Simulation summary

Formula; Symmetry; Case; Theory; Remark; Orbital contribution to the transverse MR ratio (3-axis avg., B·λ = 100 T·nm) [%]; Orbital contribution to the transverse MR ratio (3-axis avg., B·λ = 1000 T·nm) [%]; Longitudinal orbital magnetoresistance Δρ/ρ at Bℓ = 100 T nm, averaged over three axes [%]; Longitudinal orbital magnetoresistance Δρ/ρ at Bℓ = 1000 T nm, averaged over three axes [%]
LiPdIn2; Fm-3m; r2SCAN structure; r2SCAN + Boltzmann transport with a constant mean free path; not checked against measurements; 0.91; 24; 0.51; 17
Rb₂Hg₇; P3̄m1; geometry optimized at the r²SCAN level; r2SCAN + Boltzmann transport with a constant mean free path; not checked against measurements; 2.9; 69; 1.2; 22
vasilite (Pd₁₆S₇); -; geometry optimized at the r²SCAN level; r2SCAN + Boltzmann transport with a constant mean free path; not checked against measurements; 2.8; 65; 1.8; 29
HfP₂; Pnma; geometry optimized at the r²SCAN level, axis convention b < a < c; HSE06 + Boltzmann transport with a constant mean free path; not checked against measurements; 3.1; 87; 1.7; 25
Ru; -; geometry optimized at the r²SCAN level; LAK + Boltzmann transport with a constant mean free path; not checked against measurements; 0.45; 15; 0.10; 3.0
ZrNi₂Al₅; I4/mmm; geometry optimized at the r²SCAN level; r2SCAN + Boltzmann transport with a constant mean free path; not checked against measurements; 1.5; 43; 0.56; 16
La₂TeI₂; R3̄m; geometry optimized at the r²SCAN level; r2SCAN + Boltzmann transport with a constant mean free path; "not checked against measurements; without dispersion, so weakly bound layers or chains may lie too far apart"; 2.5; 89; 4.1; 110
Mg2Tl; P-62m; r2SCAN structure; LAK + Boltzmann transport with a constant mean free path; not checked against measurements; 2.8; 53; 0.93; 16
B33 ZrNi; -; r²SCAN geometry, a < c < b setting; LAK + Boltzmann transport with a constant mean free path; "not checked against measurements; the lattice has imaginary phonons at 295 K in one or more functionals"; 1.0; 29; 0.55; 13
Zr₅Sb₃As; P6₃/mcm; geometry optimized at the r²SCAN level; PBEsol + Boltzmann transport with a constant mean free path; not checked against measurements; 4.9; 96; 2.9; 38
La₇Ni₃; P6₃mc; geometry optimized at the r²SCAN level; HSE06 + Boltzmann transport with a constant mean free path; not checked against measurements; 5.3; 110; 2.5; 34
cubic Laves phase ZrMo₂; -; geometry optimized at the r²SCAN level; HSE06 + Boltzmann transport with a constant mean free path; not checked against measurements; 0.54; 24; 0.12; 4.2
L12 ZrIr3; Pm-3m; r2SCAN structure; r2SCAN + Boltzmann transport with a constant mean free path; not checked against measurements; 0.70; 26; 0.34; 6.7
B2 LaAg; -; geometry optimized at the r²SCAN level; LAK + Boltzmann transport with a constant mean free path; "not checked against measurements; the lattice has imaginary phonons at 295 K in one or more functionals"; 0.38; 19; 0.086; 2.5
Pt5CdP; P4/mmm; r2SCAN structure; r2SCAN with spin–orbit coupling + Boltzmann transport with a constant mean free path; not checked against measurements; 1.0; 30; 0.30; 11
Cs-I; -; geometry optimized at the r²SCAN level; HSE06 + Boltzmann transport with a constant mean free path; not checked against measurements; 0.011; 0.38; 0.008; 0.29
YAuIn; P-62m; r2SCAN structure; LAK + Boltzmann transport with a constant mean free path; not checked against measurements; 1.2; 34; 0.58; 12
ε-NiIn; P6/mmm; r2SCAN structure; r2SCAN with spin–orbit coupling + Boltzmann transport with a constant mean free path; not checked against measurements; 0.76; 20; 0.40; 10
ScNiSn; P-62m; r2SCAN structure; LAK + Boltzmann transport with a constant mean free path; not checked against measurements; 1.5; 54; 0.65; 23
Ca₆Cu₂Sn₇; C2/m; r2SCAN-optimized geometry with lattice parameters b < c < a; PBEsol + Boltzmann transport with a constant mean free path; not checked against measurements; 3.7; 88; 1.8; 25
B2 ScPd; -; geometry optimized at the r²SCAN level; PBEsol + Boltzmann transport with a constant mean free path; not checked against measurements; 0.51; 14; 0.37; 9.0
B2 ScCd; -; geometry optimized at the r²SCAN level; LAK + Boltzmann transport with a constant mean free path; not checked against measurements; 0.84; 20; 0.18; 2.9
Ca₃Cu₂Al₇; R3̄m; geometry optimized at the r²SCAN level; PBEsol + Boltzmann transport with a constant mean free path; not checked against measurements; 3.1; 62; 1.1; 19
NbPd₂; Immm; r2SCAN-relaxed structure, a < b < c; r2SCAN with spin–orbit coupling + Boltzmann transport with a constant mean free path; not checked against measurements; 0.41; 17; 0.38; 13
B2 HfRu; -; geometry optimized at the r²SCAN level; LAK + Boltzmann transport with a constant mean free path; not checked against measurements; 1.0; 48; 0.060; 0.94
D024 ZrPd₃; -; geometry optimized at the r²SCAN level; HSE06 + Boltzmann transport with a constant mean free path; not checked against measurements; 0.77; 32; 0.16; 4.7
antiperovskite Ti₃InC; Pm3̄m; geometry optimized at the r²SCAN level; HSE06 + Boltzmann transport with a constant mean free path; not checked against measurements; 0.23; 15; 0.024; 1.1
KAu4Sn2; I-4c2; r2SCAN structure; r2SCAN + Boltzmann transport with a constant mean free path; not checked against measurements; 4.9; 86; 1.8; 25
RbCu₄Se₃; P4/mmm; geometry optimized at the r²SCAN level; PBEsol + Boltzmann transport with a constant mean free path; not checked against measurements; 0.95; 43; 0.33; 4.8
ZrCuGeAs; P4/nmm; geometry optimized at the r²SCAN level; PBEsol + Boltzmann transport with a constant mean free path; not checked against measurements; 4.0; 130; 2.4; 70
Ru₂B₃; P6₃/mmc; geometry optimized at the r²SCAN level; r2SCAN with spin–orbit coupling + Boltzmann transport with a constant mean free path; not checked against measurements; 0.31; 15; 0.024; 0.96
Pt₅ZnP; P4/mmm; geometry optimized at the r²SCAN level; r2SCAN with spin–orbit coupling + Boltzmann transport with a constant mean free path; not checked against measurements; 1.0; 29; 0.27; 10